First-principles data

- MgHf4Se8 [R-3m, No. 166], point defect Zr_Hf (site 1 of 2), 1 out of 8: DFT-r2SCAN density of electronic states g(E) within roughly 0.4 eV on either side of the Fermi level 0.332 states/eV per atom